Calculated properties

Q: What does GGA-PBEsol give for Fe2Si (diiron silicide) (P-3m1) (AFM, alternating (11-20) planes)?
A: The volume is 10.4 Å³ per atom.